Simulation summary

cubic Ca1 Cu6 O8 (space group No. 225), Li at an interstitial site (Li_i)
functional: r²SCAN
binding energy for single-Li insertion: 2.25 eV
insertion voltage for a single Li atom: 2.25 V
effective volume of one added lithium atom: 12.7 Å³
total magnetic moment of the cell with one extra Li atom relative to the pristine cell: 1.03 μ_B

monoclinic ordered Cd0.5Zn0.5Te0.75Se0.25 (space group No. 5), Li at an interstitial site (Li_i)
functional: r²SCAN+rVV10
remark: may include the filling of a band
binding energy for single-Li insertion: -0.16 eV
insertion voltage for a single Li atom: -0.16 V

AlB2-type ZrB2, Li at an interstitial site (Li_i)
functional: r²SCAN
binding energy for single-Li insertion: -5.69 eV
insertion voltage for a single Li atom: -5.69 V
effective volume of one added lithium atom: 10.0 Å³
total magnetic moment of the cell with one extra Li atom relative to the pristine cell: 0.00 μ_B

tetragonal Ni2 Pd1 (space group No. 139), Li at an interstitial site (Li_i)
functional: r²SCAN
remark: with the framework broken
binding energy for single-Li insertion: -1.98 eV